Formula	Symmetry	Case	Method	Calculated band gap [eV]
Ir1 Ni1 Si2 Zr1	I-4m2, no. 119	on the lattice of ZrCoNiSi2	DFT-r2SCAN	0.00